{"compound": "[Bi(C6H4O7)(H2O)3]- (solvent: water)", "system": "pentagonal pyramidal, singlet, ligand bound by 1 alcohol O and 2 carboxyl O; ligand, in any protonation state: citrate", "method": "B3LYP-D4/C-PCM with 12 explicit outer waters", "average bond distance between Bi and the ligand's alcohol O [Å]": 2.130, "mean Bi–O_carboxyl distance [Å]": 2.423, "mean bismuth–oxygen distance for inner-sphere water ligands [Å]": 2.523, "hydrogen-bond number NHB (donor: solute, acceptor: outer waters)": 5, "total number of HBs accepted from the outer solvating waters": 10}